Calculated properties

* BaAg2SiS3Se (P1, No. 1): DFT-r2SCAN mean electron effective mass 0.27 electron masses
* In2Al5As6Sb (R3m, No. 160): vdW-DF-cx (remark: doubtful: it includes the strain energy of another functional's geometry) formation energy -0.29 eV per atom
* Cd2SnSiAs4 (I-42m, No. 121): r²SCAN+SOC formation energy -0.16 eV per atom
* BaCuAuF6 (C2): DFT-r2SCAN formation energy -2.33 eV per atom
* L21 MnCo2Ge, +1.6% uniaxial deformation along [111]: DFT-PBEsol (remark: without LO-TO splitting) highest zone-center phonon frequency 278 cm⁻¹
* RuCo2Ag (P3m1): DFT-PBEsol longitudinal speed of sound in a polycrystal 5.474 km/s, transverse speed of sound in a polycrystal 2.774 km/s, elastic Debye temperature 395.5 K
* Ga2TeSe (R3m, No. 160), +1.5% biaxial strain parallel to (0001): optB88-vdW energy relative to the unstrained cell 3.015 meV/atom, mean in-plane stress, positive in tension 1.144 GPa
* Y4Lu2WO12 (P-1, No. 2): DFT-HSE06 calculated band gap 4.49 eV
* Li2InAlS2Se2 (C2, No. 5): PET-OMat-S (machine-learned potential) (remark: without LO-TO splitting) highest zone-center phonon frequency 410 cm⁻¹
* ZnTiIrGa (F-43m, No. 216): SevenNet-l3i5 (machine-learned potential) (remark: without LO-TO splitting) highest zone-center phonon frequency 237 cm⁻¹
* AgAlGeO4 (I-4, No. 82): DFT-HSE06 calculated smallest direct gap 3.916 eV
* Mg2GeSi (Amm2, No. 38): DFT (LDA) volume 18.5 Å³ per atom
* Nb4Mo (I4/m, No. 87), +1% biaxial strain parallel to (001): AM05 density of states within about 0.2 eV of the Fermi level 1.093 states/eV per atom, energy relative to the unstrained cell 2.599 meV/atom, mean in-plane stress, positive in tension 2.747 GPa
* HfRu2Si2 (I4/mmm): DFT-HSE06 elastic constant C33 363.2 GPa, elastic constant C44 79.80 GPa, Poisson's ratio (Hill average) 0.302, longitudinal speed of sound in a polycrystal 6.034 km/s, transverse speed of sound in a polycrystal 3.215 km/s, elastic Debye temperature 431.7 K
* Zr3RhIn3Ge2 (P-62m): MS-PBEl density of states within about 0.2 eV of the Fermi level 0.835 states/eV per atom
* SnB (R3m, No. 160): DFT-r2SCAN density 6.358 g/cm³, mean distance to the nearest neighbour 2.164 Å, lattice constant a 3.190 Å, lattice constant c 23.03 Å, mean distance from the Sn site to its first shell of neighbours 2.598 Å